First-principles data

We ran r2SCAN+rVV10 on one HF molecule in phosphorus-doped oxide (PSG) with 1 P per 8 Si (Si32P4O74 cell) (energetically preferred site in one glass model, centered 2.25 Å from the nearest atom of the unperturbed network, closest approach H–O at 1.48 Å) (remark: not checked against measurements; the glass is a bond-switching model) and found that its incorporation energy relative to the isolated gas species (negative if bound) is -0.80 eV and its zero-point energy (ZPE) contribution to the energy of solution is 0.07 eV. We ran r2SCAN+rVV10 on AlN (wurtzite), Cr content 8.33% of cation sites (fully relaxed, single Al44Cr4N48 SQS) (remark: this method missed its lab check; the cell is held, and may deform if free) and found that its in-plane optical dielectric constant (perpendicular to c) is 4.75 and its optical dielectric constant along the c-axis is 5.03. When F on O's site next to a vacancy of In in bixbyite In2O3 (Ia-3) (charge -1, spin 1/2, on the In site with 6 O at a mean 2.19 Å, about C1 symmetry, nucleus: F with 3 In at 2.21 to 2.31 Å, part of the defect, 4.61 Å from the atom with the most spin) is calculated with r2SCAN on HSE06 geometries (remark: this charge is never the stable one; in a test radical the isotropic part was over 25% off the all-electron value), the a_iso(¹⁹F) is -0.44 MHz and the axial component b of the fluorine-19 hyperfine interaction (A∥ = a_iso + 2b) is 0.71 MHz. We ran a collision-limit estimate on PBE0-D3(BJ) on the gas-phase reaction LaF → La + F (remark: not checked against measurements; spin-orbit coupling is treated only roughly; a ground state's spin is unsure) and found that its upper-limit estimate of log10(k∞ / s⁻¹) at T = 200 °C is -55.7, its upper-limit estimate of log10(k∞ / s⁻¹) at T = 300 °C is -43.3 and its upper-limit estimate of log10(k∞ / s⁻¹) at T = 400 °C is -34.5. When the gas-phase dissociation TiCl4(NMe3) → TiCl4 + NMe3 is calculated with B2GP-PLYP-D3(BJ)//ωB97X-D3(BJ) (remark: not checked against measurements), the dissociation energy at 0 K is 0.80 eV. We ran ωB97M-V//ωB97X-D3(BJ) on rearranged AlH(CF3)⁺ → Al(CF3)⁺ + H (gas phase) (remark: not checked against measurements) and found that its ΔE of dissociation at 0 K is 4.29 eV. We ran rev-vdW-DF2//r2SCAN+rVV10 on the reaction Si-H* + SiH2Cl2 → Si-SiH2Cl* + HCl (ligand exchange on a hydrogen-ended surface) on H:Si0.5Ge0.5(100)-2×1 (two H per dimer, one on each atom) (cell cross-section 1.22 nm² parallel to the surface) (remark: not checked against measurements; one random arrangement of the alloy) and found that its forward reaction barrier from the adsorbed state is 1.72 eV, its ΔETS with reactants at infinite separation as reference is 1.45 eV, its reverse activation energy from the adsorbed products is 1.04 eV and its maximum uphill energy along the full pathway through desorption, from any state to any later one is 1.72 eV. We ran RPBE on antimony substituting for aluminum in CsCl-type RuAl (remark: not checked against measurements) and found that its V_rel is 6.4 Å^3, its slope of the defect formation energy versus biaxial strain in the (001) plane (tensile positive) is -83 meV/% and its slope of defect formation energy vs. axial tensile strain, uniaxial stress in the [100] direction is -28 meV/%. When SnO2:Ti (P42/mnm, 2.08% of Sn sites, [Ti] = 5.7×10²⁰ cm⁻³) (periodically repeated neutral dopants, lattice constants fixed at the undoped r2SCAN values, no SOC) is calculated with LAK on r2SCAN geometries (remark: not checked against measurements), the mean energy of the second-lowest Ti d level in the conduction band (above the valence band edge) is 3.65 eV, the bottom of the second-lowest Ti d level in the conduction band (above the valence band edge) is 3.57 eV, the top of the second-lowest Ti d level in the conduction band (above the valence band edge) is 3.75 eV, the filling of the second-lowest Ti d level in the conduction band is 0.0 % and the share on Ti of the second-lowest Ti d level in the conduction band is 73 %. We ran r2SCAN with HSE06 band edges + a polaron self-interaction correction on potassium substituting for indium in ordered In0.125Al0.875N (Cm) (ordered alloy) (remark: such peaks were too low in GaN) and found that its emission peak energy for radiative electron capture in charge state -1 is 1.13 eV. When a C atom (in C6H6N; bonded to N and 2 C) of the adsorbed product of the step aniline → NHPh* + H* (aniline dissociates at a bond to H) on clean Ru(0001) surface (at a coverage of 0.99/nm²) is calculated with r2SCAN ΔSCF on r2SCAN+rVV10 geometries (remark: its lab check passed, but had no case like this; the product may have lower forms), the binding energy of the C 1s photoemission line (zero at the Fermi level, calibrated using one measured line) is 285.48 eV. When an O atom (bonded to 1 In and 3 Zn; 2.88 Å from the defect) at interstitial H (charge -1; as H on metal; nearest metals In at 2.0 Å, In at 2.1 Å, Zn at 2.4 Å, Zn at 2.6 Å and Zn at 2.7 Å) in amorphous In-Zn-O with In:Zn = 1:3 is calculated with r2SCAN (remark: such values missed their lab check; a learned potential made the glass; usually not the lowest form at this charge), the C_Q (e²qQ/h) of ¹⁷O is -2.73 MHz and the quadrupolar asymmetry parameter ηQ is 0.23.